DFT results

| compound | space group | system | method | remark | result |
|---|---|---|---|---|---|
| Nb4B2SnAs | P-6m2 | - | rSCAN | doubtful: it includes the strain energy of another functional's geometry | formation enthalpy -0.64 eV per atom |
| orthorhombic CdPb$_{2}$S$_{3}$ | Immm, no. 71 | - | AM05 | doubtful: it includes the strain energy of another functional's geometry | formation enthalpy -0.46 eV per atom |
| tetragonal MgAg$_{2}$SnSe$_{4}$ | I$\bar{4}$2m, no. 121 | biaxially strained by +0.5% in the (100) plane | HSE06 | without LO-TO splitting | highest optical phonon frequency at Γ 279 cm^-1 |
| tetragonal AgZnAsO$_{4}$ | I$\bar{4}$, no. 82 | biaxially strained by -0.75% in the (001) plane | MACE-MPA-0 (machine-learned potential) | - | elastic strain energy 0.415 meV per atom; mean in-plane stress σ$_{∥}$ (positive = tensile) -0.564 GPa |
| Al2Cu2S2TeSe | Cm | on the lattice of Sc2Cu2S2TeSe | MACE-MPA-0 (machine-learned potential) | without LO-TO splitting | highest optical phonon frequency at Γ 363 cm^-1 |
| tetragonal FeSi$_{2}$ (iron disilicide) | P4/mmm, no. 123 | - | LDA | without LO-TO splitting | highest optical phonon frequency at Γ 560 cm^-1 |
| cubic LaNi$_{4}$Cu | F$\bar{4}$3m, no. 216 | - | LDA | - | V/N 13.3 A^3/atom |
| CaZnGa4O8 | F-43m | - | PBEsol | - | V/N 11.1 A^3/atom |
| cubic NiF$_{3}$ (nickel(III) fluoride) | Pm$\bar{3}$m, no. 221 | - | optB88-vdW | - | total magnetic moment per atom 0.13 μ_B/atom |
| rhombohedral Pb$_{3}$MgS$_{4}$ | R$\bar{3}$m, no. 166 | - | PET-MAD-S 1.6 (machine-learned potential) | without LO-TO splitting | highest optical phonon frequency at Γ 302 cm^-1 |
| rhombohedral KMg$_{4}$Bi$_{3}$ | R$\bar{3}$m, no. 166 | - | mTASK | - | conduction-band effective mass 0.15 m0 |
| orthorhombic CaLaNi$_{2}$Si$_{4}$ | Amm2, no. 38 | biaxially strained by +3% in the (100) plane | r²SCAN | - | lowest optical phonon frequency at Γ (imaginary shown as negative) 93.41 cm^-1 |
| trigonal AgAu$_{2}$Cu$_{9}$ | P$\bar{3}$m1, no. 164 | - | MACE-MPA-0 (machine-learned potential) | - | lowest optical phonon frequency at Γ (imaginary shown as negative) 63.91 cm^-1 |
| Cs4RbCuO2Te | P4/mmm | +1.12% shear strain between [110] and [001] | r²SCAN | - | calculated lowest direct bandgap 0.978 eV |
| trigonal BaSWO$_{6}$ | P3, no. 143 | - | r²SCAN | doubtful | direction-averaged hole mass m$_{h}$ (harmonic mean) 2.194 m0 |
| cubic mercury(II) telluride | F$\bar{4}$3m, no. 216 | uniaxially strained by +3% along [111], zero transverse strain | rSCAN | - | elastic strain energy 6.351 meV per atom; σ$_{uniaxial}$ (tensile > 0) 1.901 GPa |
| BaSr3Ni4Si4 | I4mm | at 3 GPa | PBEsol | - | lowest optical phonon frequency at Γ (imaginary shown as negative) 86.18 cm^-1 |
| rhombohedral YAgOTe | R$\bar{3}$m, no. 166 | - | MACE-MPA-0 (machine-learned potential) | - | lowest optical phonon frequency at Γ (imaginary shown as negative) 63.72 cm^-1 |
| RbCO3 | R-3c | on the lattice of CsCO3 | PBEsol | - | lowest optical phonon frequency at Γ (imaginary shown as negative) 46.76 cm^-1 |
| rhombohedral SnGe$_{8}$C | R3m, no. 160 | - | HSE06 | - | N(E) within ~0.2 eV of E$_{F}$ 0.051 states/eV per atom |
| orthorhombic BaYZn$_{4}$ | Immm, no. 71 | - | HSE06 | doubtful: it relaxed to a cell whose proportions differ from the given one's by over 8% | calculated E$_{g}$ 0.00 eV |
| orthorhombic Mg$_{2}$GeZnO$_{4}$ | Pmm2, no. 25 | at the lattice parameters of Mg$_{2}$SnZnO$_{4}$ | RS-DDH | - | calculated lowest direct bandgap 3.578 eV |
| tetragonal LaGe$_{2}$TaO$_{8}$ | I$\bar{4}$, no. 82 | - | PBEsol | doubtful | κ$_{ph}$ ∥ c at 300 K 1.847 W m⁻¹ K⁻¹ |
| rhombohedral LiYSSe | R3m, no. 160 | - | MS1 | - | conduction-band effective mass 0.48 m0 |
| orthorhombic K$_{2}$PdPt$_{2}$Te$_{4}$ | Fmmm, no. 69 | - | HSE06 | - | formation enthalpy -0.78 eV per atom |
| AlInGa4P4Sb2 | C2 | - | PBEsol | - | V/N 23.6 A^3/atom |
| BaSr4N2Se2 | C2/m | - | PBEsol | - | V/N 26.5 A^3/atom |
| tetragonal KNaCdTe$_{2}$ | I$\bar{4}$m2, no. 119 | - | LDA | - | calculated lowest direct bandgap 0.883 eV |
| CoNiCu | P3m1 | - | HSE06 | - | N(E) within ~0.2 eV of E$_{F}$ 0.375 states/eV per atom; spin polarisation near the Fermi level -41.64 %; largest single-site spin moment (m$_{max}$) 2.167 μ_B |
| tetragonal TiIn | P4/mmm, no. 123 | at the lattice parameters of MnIn | PBEsol | without LO-TO splitting | highest optical phonon frequency at Γ 307 cm^-1 |
| BaSrZn2In2 | P-3m1 | - | PET-OMat-S (machine-learned potential) | - | elastic stiffness coefficient c$_{44}$ 12.78 GPa; polycrystalline Poisson's ratio ν (Hill average) 0.269; speed of sound (longitudinal, polycrystalline) 3.032 km s⁻¹; polycrystalline transverse sound velocity 1.705 km s⁻¹; Debye temperature from elastic wave velocities 182.5 K |
| monoclinic SrSc$_{2}$Te$_{4}$ | P2/m, no. 10 | - | HSE06 | - | V/N 33.7 A^3/atom |